rev-vdW-DF2 on r2SCAN+rVV10 geometries predicts that one HF molecule in densified amorphous SiO2 network (remark: not checked against measurements; the glass is a bond-switching model; in some cells a lower path may be missing) has a median permeation barrier over 5 cells (highest point on the lowest-barrier path through the glass, relative to the free gas) of 0.74 eV and a migration barrier from the lowest-energy site to the highest saddle point on the most favorable path through the glass, median across 5 simulation cells of 1.09 eV.
ωB97M-V/SMD//B3LYP-D4 predicts that aqueous Si–N cleavage in a silicon nitride cluster model (ring Si(NH2)2NH(SiH2NH)2, site Si(NH2)2-NH, etching species OH⁻) (1 M etchant, 3 more waters treated explicitly, associative channel) (remark: this method missed its lab check; in ωB97M-V/SMD it lies below a neighboring minimum, so is no barrier from that side) has a Gibbs free energy of TS3 (H transfer) relative to the separated reactants at 25 °C of 62.3 kJ/mol.
r2SCAN predicts that an In atom (bonded to 4 O; to 5 O without the defect; 2.06 Å from the defect) at an O vacancy (charge +2; the missing O was bonded to 1 In and 2 Ga; nearest metals In at 2.1 Å, Ga at 2.6 Å, Ga at 2.6 Å, In at 3.3 Å and Zn at 3.4 Å) in low-density amorphous InGaZnO4 (5.53 g/cm³) (remark: such values missed their lab check, which had only other elements; a learned potential made the glass; the sign means little, as η is near 1) has a ¹¹⁵In NQCC (C_Q) of -422 MHz and an asymmetry parameter of the nuclear quadrupole interaction of 0.96.
RPBE//rev-vdW-DF2 predicts that MoO(NH)Cl(ads) on β-Mo2N(001) (Mo/N-term.) (remark: the same calculation in rev-vdW-DF2 missed its lab check) has a formation energy E_f with respect to solid molybdenum and gaseous HCl, NH3, H2O and H2 of -1.74 eV.
CCSD(T)//ωB97X-D3(BJ) gives the splitting of a free SrI2 molecule into neutral SrI and I fragments (remark: not checked against measurements) a bond cleavage energy at 0 K of 3.61 eV.
transition-state theory on rev-vdW-DF2//r2SCAN+rVV10 gives the reaction MoOF4 → MoOF3* + F* on hydroxylated monoclinic ZrO2(-111) with 4.5 bridging OH nm⁻² (at a gas pressure of 10 Pa, in a 1.33 nm² simulation cell) (remark: this method missed its lab check on sticking probabilities; includes a rearrangement of the surface; the product can fall back, so it assumes a further step that takes 1 s; with estimated vibrations) a log10 of net reaction events per site per second at 150 °C, disregarding competing reactions of -12.7, a log10 of net reaction events per site per second at 250 °C, disregarding competing reactions of -10.3, a log10 of net reaction events per site per second at 350 °C, disregarding competing reactions of -8.7 and a log10 of net reaction events per site per second at 450 °C, disregarding competing reactions of -7.6.
PBE0-D3(BJ) predicts that the gas-phase reaction InMe3(thf) → InMe3 + THF (thf: tetrahydrofuran) has a R(In-O_LG) in the reactant, LG = leaving group of 2.424 Å, a total Wiberg-Mayer bond order to the leaving ligand of 0.23, a compliance-based force constant of the bond that breaks of 41 N/m, a sum of Bader atomic charges over the leaving ligand in the reactant of 0.03 e and a bond snapping energy (electronic, unrelaxed fragments) of 63 kJ/mol.
a mean-field microkinetic model on r2SCAN+rVV10//rev-vdW-DF2 (worse than guessing on published processes) gives the three-pulse thermal ALD process for Mo3Si with MoO2Br2 first, SiHCl3 second and H2 third on Si-terminated Mo3Si(110) (doses: 10 Pa for 2 s then 100 Pa for 10 s then 100 Pa for 10 s, with 5 s purges) (remark: this model missed its lab check; some by-products' volatility is assumed; saturation is unsure, as dense layers rebuild the surface; no growth of Mo3Si, with solid SiO2 favoured; that may be false, as this functional puts deposition too far uphill; not yet steady) a net growth per cycle of molybdenum at a deposition temperature of 100 °C of 0.00 atoms/nm² and a net growth per cycle of silicon at a deposition temperature of 100 °C of 0.058 atoms/nm².
r2SCAN+rVV10 predicts that polar Pca2₁ HfO2 containing Sr on 3.12% of cation sites together with compensating O-site vacancies on 1.56% of O sites ((111) thin film, in-plane biaxial strain +1%, one Hf31SrO63 quasirandom supercell, homogeneous ferroelectric switching along the Pbcm path in which O²⁻ penetrates the cation planes) (remark: this method missed its lab check; real films switch at far lower fields) has a forward intrinsic coercive field (maximum-slope estimate from the switching path) of 19.9 MV/cm and an Ec (intrinsic, max. path slope, backward) of 18.0 MV/cm.
r2SCAN+rVV10 predicts that a free-standing brookite TiO2(100) slab with 3 cation layers (indexed with a = 9.2 Å, b = 5.4 Å, c = 5.1 Å, no adsorbates) (remark: not checked against measurements; these methods wrongly put other TiO2 phases below rutile) has a total energy referenced to the bulk rutile structure (space group P42/mnm) of 766.9 meV per cation and a bulk transformation energy from rutile (P42/mnm) to the polymorph from which the slab was cut of -15.8 meV per cation.
optB86b-vdW predicts that a 3-layer stack of GaS in AbbA BccB CaaC stacking (sites lettered from the bottom, anions in capitals) (remark: not checked against measurements) has a valence-band maximum (VBM) vs. vacuum above the slab of -5.984 eV and a conduction band minimum relative to the top vacuum level of -4.085 eV.
PBE0-D3(BJ)//ωB97X-D3(BJ) predicts that the gas-phase dissociative electron attachment e⁻ + MgCl(NEt2) → Mg(NEt2) + Cl⁻ (remark: not checked against measurements) has a thermochemical reaction threshold ΔE(0 K) of 1.27 eV.
LAK on r2SCAN geometries gives a Ga atom (bonded to 5 O at 1.86 to 2.11 Å) in a-InGaZnO (In:Ga:Zn = 2:2:1) (quenched sample no. 3, free of defects) (remark: such values missed their lab check; a learned potential made the glass) a ⁷¹Ga QCC (C_Q) of 19.2 MHz.
harmonic transition-state theory on rev-vdW-DF2 gives H–O bond cleavage in adsorbed OH on Mo(110), leaving H* and O* (remark: this method missed its lab check on barriers) a lg(k_fwd/s⁻¹) at 200 °C of 8.0, a lg(k_fwd/s⁻¹) at 300 °C of 8.9, a lg(k_fwd/s⁻¹) at 400 °C of 9.6 and a log10 of the reverse rate coefficient in s⁻¹ per surface site at 300 °C, for unit coverages of the reacting species of -1.6.
RPBE on rescaled r2SCAN geometries gives cleavage on the (111) plane of MoSi2 (I4/mmm) (C11b structure, cut between atomic planes 0.37 Å apart, with Si outermost on both sides) (remark: not checked against measurements) a relaxed W_sep (1×1 cell, total for the two surfaces) of 4.34 J/m2, a rigid decohesion energy (sum over both surfaces, no relaxation) of 4.66 J/m2 and an ideal cleavage strength (rigid separation, estimated at the opening where the r2SCAN stress peaks) of 35.2 GPa.
PBEsol predicts that Nb substituting for In in zinc-blende InP (charge state 0, 2 unpaired spins) (remark: from a small supercell, whose images affect the defect strongly) has an isotropic on-site force constant of Nb of 14.1 eV/Å².
B3LYP-D4/C-PCM predicts that the reaction of the F⁻ anion with the silicon nitride model compound Si(NHSiH3)(OH)2-NHSiH3 to break the Si–N bond under aqueous conditions (1 M etchant, 3 more waters treated explicitly, associative channel) (remark: this method missed its lab check; ωB97M-V's Si-N barriers are far below those from measured etch rates) has a ΔG(lower → upper point) at T = 25 °C using the barrier-determining pair from ωB97M-V of 78.2 kJ/mol.
PBEsol on r2SCAN geometries gives the model's 52 O atoms bonded to three Hf in the amorphous HfO2 in a stack of Ti3AlC(001)/amorphous HfO2/Ti3AlC(001) (remark: atoms' shifts narrowly missed their lab check; one small model of the interface; the stack's own moments are left out; the shift's zero is unsure by a few tenths of an eV) an average initial-state O 1s core-level shift relative to the mean line in amorphous HfO2 3 to 5.5 Å from the metal of -0.06 eV, a minimum initial-state ΔEB(O 1s) relative to the mean EB at 3–5.5 Å from the metal in amorphous HfO2 of -0.66 eV and an upper end of the range of initial-state O 1s XPS shifts relative to the mean line 3 to 5.5 Å away from the metal in amorphous HfO2 of 0.48 eV.
r2SCAN predicts that vanadium in an interstitial position in c-Si (remark: may be far off, from a poor partition) has a Bader charge of the V atom in charge state +2 of 1.01 e and a Bader charge of the V atom in charge state -1 of 0.71 e.
binary-encounter-Bethe (BEB) theory on Hartree-Fock orbitals with an ωB97M-V threshold gives gaseous HfCpH3 (name: (cyclopentadienyl)trihydridohafnium) (remark: not checked against measurements; Hartree-Fock's electronic state may differ from DFT's) a peak value of the total electron ionisation cross-section Q_ion of 15.9 Å² and an electron energy at the peak of the ionisation cross section of 70 eV.
optB88-vdW//rev-vdW-DF2 predicts that IrCl on the (111) surface of iridium (remark: the same calculation in rev-vdW-DF2 missed its lab check) has a formation energy referenced to solid Ir and gas-phase HCl and H2 of -0.10 eV.
optB88-vdW on rev-vdW-DF2 geometries gives an ordered monolayer of the phosphonic acid C11H26NO3P (R-PO(OH)2 → RPO3H* + H*, R = 11-aminoundecyl, H* on a surface anion) on bare (111)-oriented Cu2O surface (1-molecule cell, 3.23 molecules/nm²) (remark: this kind of calculation missed its lab check; such changes were mostly too negative; a non-stoichiometric surface may be more stable; includes a rearrangement of the surface) a coating-induced vacuum level shift without band bending of -1.64 eV.
HSE06 on r2SCAN geometries gives an O atom (bonded to 2 In and 1 Ga; 3.40 Å from the defect) at an O vacancy (charge +2; the missing O was bonded to 2 In and 1 Zn; nearest metals Zn at 2.0 Å, In at 2.4 Å, In at 2.5 Å, In at 3.4 Å and In at 3.5 Å) in amorphous In-Ga-Zn oxide (In:Ga:Zn = 5:1:3) (remark: such values missed their lab check; a learned potential made the glass) a C_Q (e²qQ/h) of ¹⁷O of 5.42 MHz.
r2SCAN+rVV10 predicts that WF6 adsorbed on TiN(111), with a full layer of O in the places of the next N (coverage 1.08 per nm², intact) (remark: an idealized termination) has a surface distortion energy of 0.00 eV, a ΔE_def of the adsorbate of 0.00 eV, an interaction energy between the distorted adsorbate and distorted surface of -0.34 eV and a nonlocal dispersion contribution to the adsorption energy of -0.26 eV.
ωB97X-D3(BJ) gives gaseous V(OMe)3 (name: trimethoxovanadium) a V partial atomic charge (Hirshfeld) of 0.55 e, a lowest Hirshfeld charge on a single methoxo ligand of -0.21 e, a maximum Hirshfeld charge among the OMe ligands of -0.17 e, a Hirshfeld spin population ρ_spin(V) of 1.92, a lowest net spin population on one methoxy moiety from Hirshfeld partitioning of 0.01 and a highest Hirshfeld spin population among the individual methoxo ligands of 0.05.
LDA predicts that a (111) superlattice of perovskite SrTiO3 and LaScO3 (2 and 2 cation planes in turn, stress-free) (remark: not checked against measurements) has a total energy relative to the perovskite end members (0.5 SrTiO3 + 0.5 LaScO3) of 34.6 meV per formula unit.
transition-state theory on ωB97M-V//PBE0-D3(BJ) gives the gas-phase reaction AsCl3 + NH3 → AsCl2(NH2) + HCl (remark: not checked against measurements; the barrier from the reactants' complex may be much higher) a common logarithm of the pseudo-unimolecular rate constant in s⁻¹ at 200 °C with the co-reactant at 100 Pa of -1.1, a common logarithm of the pseudo-unimolecular rate constant in s⁻¹ at 300 °C with the co-reactant at 100 Pa of -0.4 and a common logarithm of the pseudo-unimolecular rate constant in s⁻¹ at 400 °C with the co-reactant at 100 Pa of 0.1.
HSE06 gives 6.25 cat.% Al-doped tetragonal (P42/nmc) HfO2 with charge-compensating vacancies on 1.56% of the oxygen sites and the dopants filling consecutive cation planes perpendicular to the c axis of the polar phase (Hf30Al2O63 supercell, zero stress) (remark: the same calculation in r2SCAN+rVV10 missed its lab check; the tetragonal cell is distorted, and is tetragonal only on average) a mean static dielectric constant at fixed strain of 26.9, a smallest principal static relative permittivity, strain-clamped of 18.9, an intermediate principal static dielectric constant (strain-clamped) of 30.3 and a highest principal static k value at fixed strain of 31.4.
HSE06 predicts that O vacancy with added N near the amorphous SiO2/amorphous InGaZnO4 interface (2.2 Å into the a-InGaZnO4 from interface 1) (remark: one site in one model; a nearby site is lower; a lower state of another sort isn't counted; includes a wider rearrangement of the stack; an unsure charge correction; this method missed its lab check) has an ε(+4/+2) − E_VBM, a-InGaZnO4 of 1.59 eV.
rev-vdW-DF2 on r2SCAN+rVV10 geometries predicts that one Xe atom in hydrogenated amorphous carbon (a-C:H) with 36% H (modelled as C96H54) (at one cell's bottleneck, in a ring of 15 C atoms, centred 0.39 Å from the nearest atom of the undisturbed glass, closest contact Xe to C 2.04 Å) (remark: not checked against measurements; the glass is a bond-switching model; the gas is partly an ion, which semilocal DFT favours) has a permeation barrier (highest point on the lowest-barrier path through the glass, relative to the free gas) of 8.84 eV and a migration energy Em (deepest site to the peak of the lowest-barrier path across the glass) of 9.16 eV.
PBEsol on HSE06 geometries gives the complex formed by a vacant N site and Fe substituting for Ga in wurtzite GaN (P63mc) (charge +3, spin 5/2, about C3v symmetry, nucleus: Ga with 4 N at 1.93 to 1.97 Å, 3.29 Å from the atom with the most spin, mean of 6 alike) (remark: the isotropic part lacks core polarization) a gallium-69 contact hyperfine constant of 14.5 MHz and a b(⁶⁹Ga) (axial hf term, A∥ = a + 2b) of 1.57 MHz.
a mean-field microkinetic model on rev-vdW-DF2 (worse than guessing on published processes) predicts that the Al3Ti thermal ALD recipe (dose 1: TiF4, dose 2: Al(CH3CH(CH2)CH3)3, starting surface: Al-terminated Al3Ti(110)) (doses: 10 Pa for 2 s then 100 Pa for 10 s, with 5 s purges) (remark: this model missed its lab check; the cycles deposit an excess of the co-reactant's metal, off the film's composition, with solid TiC favoured; the co-reactant alone keeps depositing its own metal) has a net growth per cycle of aluminum at a deposition temperature of 200 °C of 6700 atoms/nm² and a net growth per cycle of titanium at a deposition temperature of 200 °C of 6.1 atoms/nm².